First-principles data

Formula & Space group & System & Theory & Remark & Weakest principal silicon-29 hyperfine coupling [MHz] & ²⁹Si A-tensor principal component of second-largest magnitude [MHz] & Silicon-29 hyperfine interaction along the principal axis of strongest coupling [MHz] \\
\hline
4H-carborundum & P63mc & antisite C on the Si sublattice paired with a S-on-C substitution (C_Si–S_C), 4H polytype, charge +1, spin 1/2, on the hexagonal site of C and the quasi-cubic site of Si, about Cs symmetry, nucleus: Si with 4 C at 1.87 to 1.89 Å, 2.61 Å from the atom with the most spin, mean of 2 alike & hybrid DFT (HSE06) & the isotropic part lacks core polarization & -50.3 & -51.5 & -59.2 \\
β-trisilicon tetranitride & - & P-on-Si substitution paired with a Ti-on-Si substitution (P_Si–Ti_Si), charge 0, spin 1/2, about C1 symmetry, nucleus: Si with 4 N at 1.67 to 1.76 Å, 2.95 Å from the atom with the most spin & hybrid DFT (HSE06) & the isotropic part lacks core polarization & -21.5 & -22.3 & -24.5 \\
diamond cubic elemental silicon & - & Rh at an interstitial site (Rh_i), charge +1, spin 1, about Td symmetry, nucleus: Si with 4 Si at 2.35 Å, 5.93 Å from the atom with the most spin, mean of 12 alike & hybrid DFT (HSE06) & the isotropic part lacks core polarization & -0.42 & -0.47 & -1.55 \\